First-principles data

At the rev-vdW-DF2 level, HCN adsorbed on the Al/Rh-terminated RhAl(110) surface (remark: this method missed its lab check) shows an energy of adsorption (negative = exothermic) of -1.32 eV and a reaction energy to form it from the gases CH4, NH3 and H2 of 1.89 eV. According to RPBE-D3//r2SCAN+rVV10, N2 adsorbed on Si(100)-(2×1) with one OH and one H per dimer, all OH on the same side of the row (coverage 0.85 per nm², intact) (remark: not checked against measurements) has an adsorption energy, defined as E(adsorbate/surface) − E(surface) − E(free adsorbate) of -0.13 eV. According to RPBE-D3//r2SCAN+rVV10, SiMe3(NEt2) adsorbed on Si0.5Ge0.5(100)-(2×1), with one H on each dimer atom (coverage 0.82 per nm², intact) (remark: not checked against measurements; one random arrangement of the alloy) has an adsorption energy, defined as E(adsorbate/surface) − E(surface) − E(free adsorbate) of -0.55 eV. At the HSE06-D3//r2SCAN+rVV10 level, TaI5 adsorbed on hydroxylated α-cristobalite SiO2(101) with 4.9 single Si–OH groups per nm² (coverage 0.61 per nm², intact) (remark: the same calculation in r2SCAN+rVV10 missed its lab check) shows an adsorption energy, defined as E(adsorbate/surface) − E(surface) − E(free adsorbate) of -1.44 eV. According to r2SCAN+rVV10, MeOH adsorbed on W(110), with half a layer of O in threefold hollows (2×1) (coverage 0.88 per nm², intact) (remark: not checked against measurements) has an adsorption energy, defined as E(adsorbate/surface) − E(surface) − E(free adsorbate) of -0.95 eV. According to ωB97M-V//r2SCAN+rVV10, SiHMe(OEt)2 adsorbed on hydroxylated α-Al2O3(0001), with 15.3 bridging OH per nm² (coverage 0.73 per nm², intact) (remark: not checked against measurements) has an adsorption energy, defined as E(adsorbate/surface) − E(surface) − E(free adsorbate) of -1.09 eV. At the rev-vdW-DF2 level, SiHMe3 adsorbed on bare CoSi2(111), ending in a Si-Co-Si trilayer (coverage 0.91 per nm², intact) (remark: not checked against measurements; at best metastable, as a reacted form is lower in r2SCAN+rVV10) shows an adsorption energy, defined as E(adsorbate/surface) − E(surface) − E(free adsorbate) of -0.43 eV. At the RPA+rSE@PBEsol//r2SCAN+rVV10 level, RuCp2 adsorbed on bare monoclinic ZrO2(-111) (coverage 0.75 per nm², intact) (remark: not checked against measurements) shows an adsorption energy, defined as E(adsorbate/surface) − E(surface) − E(free adsorbate) of -0.93 eV. According to RPBE-D3//r2SCAN+rVV10, Zr(NMe2)4 adsorbed on hydroxylated wurtzite ZnO(10-10), with 3.0 terminal OH, 3.0 bridging OH and 3.0 H2O per nm² (coverage 0.75 per nm², intact) (remark: not checked against measurements; the gap nearly closes, so it's sensitive to the cell and method; at best metastable, as a reacted form is lower in r2SCAN+rVV10; a bond of the surface opens) has an adsorption energy, defined as E(adsorbate/surface) − E(surface) − E(free adsorbate) of -1.39 eV. According to vdW-DF2, CHF3 on Ru(0001) precovered with 0.25 ML O in hcp sites, (2×2) cell (coverage 0.99 per nm², intact) (remark: not checked against measurements) has an adsorption energy, defined as E(adsorbate/surface) − E(surface) − E(free adsorbate) of -0.29 eV. At the RPBE//rev-vdW-DF2 level, Rh(211) with adsorbed cyclo-CH2CH2CH2CH2CH2CH2CHCH (remark: the same calculation in rev-vdW-DF2 missed its lab check) shows an energy of adsorption (negative = exothermic) of -0.79 eV and a formation energy ΔEf with respect to gaseous CH4 and H2 of 7.27 eV. According to r2SCAN+rVV10, Hf(OEt)4 adsorbed on bare Cu2O(111) (coverage 0.81 per nm², intact) (remark: not checked against measurements; counts from the monomer, though the vapour can be largely dimers) has an adsorption energy, defined as E(adsorbate/surface) − E(surface) − E(free adsorbate) of -3.84 eV.